Calculated properties

With rev-vdW-DF2, we obtain for a single Nb-for-Co substitution in the surface plane of CoSi2(110) with mixed Co/Si termination a height of Nb relative to the top atomic plane of the clean surface of 0.31 Å, a deviation of the niobium atom from the regular lattice position of 0.66 Å, a distance between Nb and the closest Si atom of 2.52 Å, a net charge on niobium (Bader partitioning) of 0.74 e and a maximum relaxation distance of any host atom of 1.00 Å.
Calculations on Nb_Ni in NiAl(100) (Al-terminated, site depth 4.3 Å) with rev-vdW-DF2 yield a height of Nb relative to the top atomic plane of the clean surface of -4.20 Å, a deviation of the niobium atom from the regular lattice position of 0.10 Å, a distance between Nb and the closest Al atom of 2.61 Å, a distance between Nb and the closest Ni atom of 2.90 Å, a net charge on niobium (Bader partitioning) of -0.98 e and a maximum relaxation distance of any host atom of 0.21 Å.